Simulation summary

Within DFT-r2SCAN, the (010) surface of Nb4W2AgBi (Cmcm) (remark: on (010), O next to Ag, H to Ag and Nb) is found to have a r2SCAN E_act for surface dissociation of H2O (gas-phase initial state) of 1.74 eV, an energy barrier for H2O dissociation from the molecularly adsorbed state (r²SCAN) of 2.02 eV and an ETS(H2O dissociation, r²SCAN) of 1.74 eV.
Within DFT-r2SCAN, a Th2As3S(001) slab (P21/m) (remark: on (001), with the saddle 0.09 eV below the gas) is found to have a r2SCAN E_act for surface dissociation of H2O (gas-phase initial state) of 0.00 eV.
The (001) surface of Pd3Tl (Pmm2) was studied in DFT-r2SCAN (remark: on the Pd3Tl side of (001), next to Pd), where its r2SCAN E_act for surface dissociation of H2O (gas-phase initial state) equals 0.47 eV, its energy barrier for H2O dissociation from the molecularly adsorbed state (r²SCAN) equals 0.89 eV, its ETS(H2O dissociation, r²SCAN) equals 0.47 eV and its r2SCAN final-state (FS) energy of H2O split into neighbouring adsorbates equals -0.15 eV.
Within DFT-r2SCAN, a Ti16Ge5N12(0001) slab (P-6m2) (remark: on (0001), next to Ge) is found to have a r2SCAN E_act for surface dissociation of H2O (gas-phase initial state) of 0.44 eV, an energy barrier for H2O dissociation from the molecularly adsorbed state (r²SCAN) of 0.55 eV, an ETS(H2O dissociation, r²SCAN) of 0.44 eV and a r2SCAN final-state (FS) energy of H2O split into neighbouring adsorbates of -0.48 eV.
Within DFT-r2SCAN, a W3Re(001) slab (Cmmm) (remark: on the W side of (001), with the saddle 0.12 eV below the gas) is found to have a r2SCAN E_act for surface dissociation of H2O (gas-phase initial state) of 0.00 eV.
Within DFT-r2SCAN, the (100) surface of Li2LaOs2O7 (Cmc21) (remark: on (100), with the saddle 0.68 eV below the gas) is found to have a r2SCAN E_act for surface dissociation of H2O (gas-phase initial state) of 0.00 eV.
The (001) surface of Nb2VC3 (P4/nmm) was studied in DFT-r2SCAN (remark: on the second side of (001), with the saddle 0.04 eV below the gas), where its r2SCAN E_act for surface dissociation of H2O (gas-phase initial state) equals 0.00 eV.
a WNi5Cu3(001) slab (Pmm2) was studied in DFT-r2SCAN (remark: on the NiCu2 side of (001), next to Cu and Ni), where its r2SCAN E_act for surface dissociation of H2O (gas-phase initial state) equals 0.11 eV, its energy barrier for H2O dissociation from the molecularly adsorbed state (r²SCAN) equals 0.68 eV, its ETS(H2O dissociation, r²SCAN) equals 0.11 eV and its r2SCAN final-state (FS) energy of H2O split into neighbouring adsorbates equals -0.99 eV.
Within DFT-r2SCAN, a BiZn6InSn4O6(100) slab (Pm) (remark: on the ZnO side of (100), with the saddle 0.88 eV below the gas) is found to have a r2SCAN E_act for surface dissociation of H2O (gas-phase initial state) of 0.00 eV.
a Nb2GeB2(001) slab (Pmmn) was studied in DFT-r2SCAN (remark: on (001), next to Ge), where its r2SCAN E_act for surface dissociation of H2O (gas-phase initial state) equals 1.02 eV, its energy barrier for H2O dissociation from the molecularly adsorbed state (r²SCAN) equals 1.14 eV, its ETS(H2O dissociation, r²SCAN) equals 1.02 eV and its r2SCAN final-state (FS) energy of H2O split into neighbouring adsorbates equals 0.18 eV.
a KSi8As3(001) slab (P21/m) was studied in DFT-r2SCAN (remark: on (001), with the saddle 0.07 eV below the gas), where its r2SCAN E_act for surface dissociation of H2O (gas-phase initial state) equals 0.00 eV.
Within DFT-r2SCAN, a V4Au2C3(0001) slab (P-3m1) (remark: on (0001), next to Au) is found to have a r2SCAN E_act for surface dissociation of H2O (gas-phase initial state) of 1.77 eV, an energy barrier for H2O dissociation from the molecularly adsorbed state (r²SCAN) of 2.01 eV and an ETS(H2O dissociation, r²SCAN) of 1.77 eV.
Within DFT-r2SCAN, a Cu3Ga4Se8(100) slab (Pm) (remark: on the CuSe2 side of (100), O next to Ga, H to Se) is found to have a r2SCAN E_act for surface dissociation of H2O (gas-phase initial state) of 1.14 eV, an energy barrier for H2O dissociation from the molecularly adsorbed state (r²SCAN) of 1.57 eV, an ETS(H2O dissociation, r²SCAN) of 1.14 eV and a r2SCAN final-state (FS) energy of H2O split into neighbouring adsorbates of 0.91 eV.
a Ta2VAu2C2(0001) slab (R-3m) was studied in DFT-r2SCAN (remark: on (0001), next to Au), where its r2SCAN E_act for surface dissociation of H2O (gas-phase initial state) equals 1.33 eV, its energy barrier for H2O dissociation from the molecularly adsorbed state (r²SCAN) equals 1.62 eV, its ETS(H2O dissociation, r²SCAN) equals 1.33 eV and its r2SCAN final-state (FS) energy of H2O split into neighbouring adsorbates equals 0.86 eV.
a ScNiPd4Pt8(12-1) slab (P-1) was studied in DFT-r2SCAN (remark: on (12−1), with the saddle 0.69 eV below the gas), where its r2SCAN E_act for surface dissociation of H2O (gas-phase initial state) equals 0.00 eV.
a dinickel phosphide(111) slab (Fm-3m) was studied in DFT-r2SCAN (remark: on (111), nearest to Ni), where its r2SCAN E_act for surface dissociation of H2O (gas-phase initial state) equals 1.02 eV, its energy barrier for H2O dissociation from the molecularly adsorbed state (r²SCAN) equals 1.46 eV, its ETS(H2O dissociation, r²SCAN) equals 1.02 eV and its r2SCAN final-state (FS) energy of H2O split into neighbouring adsorbates equals 0.93 eV.
Within DFT-r2SCAN, a Ge12Sb(001) slab (C2/m) (remark: on (001), O next to Ge, H to Sb) is found to have a r2SCAN E_act for surface dissociation of H2O (gas-phase initial state) of 0.02 eV, an energy barrier for H2O dissociation from the molecularly adsorbed state (r²SCAN) of 0.70 eV, an ETS(H2O dissociation, r²SCAN) of 0.02 eV and a r2SCAN final-state (FS) energy of H2O split into neighbouring adsorbates of -0.58 eV.
Within DFT-r2SCAN, the (001) surface of FeNi7N (Pmma) (remark: on (001), O next to Ni, H to N) is found to have a r2SCAN E_act for surface dissociation of H2O (gas-phase initial state) of 0.74 eV, an energy barrier for H2O dissociation from the molecularly adsorbed state (r²SCAN) of 0.92 eV, an ETS(H2O dissociation, r²SCAN) of 0.74 eV and a r2SCAN final-state (FS) energy of H2O split into neighbouring adsorbates of 0.50 eV.
an Au9Ti24N16(001) slab (Cm) was studied in DFT-r2SCAN (remark: on (001), next to Au), where its r2SCAN E_act for surface dissociation of H2O (gas-phase initial state) equals 1.32 eV, its energy barrier for H2O dissociation from the molecularly adsorbed state (r²SCAN) equals 1.60 eV, its ETS(H2O dissociation, r²SCAN) equals 1.32 eV and its r2SCAN final-state (FS) energy of H2O split into neighbouring adsorbates equals 1.09 eV.
a NdBi11SbOSe7(001) slab (Cm) was studied in DFT-r2SCAN (remark: on the Se side of (001), with the saddle 0.71 eV below the gas), where its r2SCAN E_act for surface dissociation of H2O (gas-phase initial state) equals 0.00 eV.
Within DFT-r2SCAN, a Ta2AuB(010) slab (Cmcm) (remark: on (010), O next to Ta, H to Au) is found to have a r2SCAN E_act for surface dissociation of H2O (gas-phase initial state) of 0.76 eV, an energy barrier for H2O dissociation from the molecularly adsorbed state (r²SCAN) of 1.10 eV and an ETS(H2O dissociation, r²SCAN) of 0.76 eV.
Within DFT-r2SCAN, a Hf2TiTa5Au2(001) slab (Pmma) (remark: on (001), O next to Hf, H to Au) is found to have a r2SCAN E_act for surface dissociation of H2O (gas-phase initial state) of 0.77 eV, an energy barrier for H2O dissociation from the molecularly adsorbed state (r²SCAN) of 1.07 eV, an ETS(H2O dissociation, r²SCAN) of 0.77 eV and a r2SCAN final-state (FS) energy of H2O split into neighbouring adsorbates of -0.62 eV.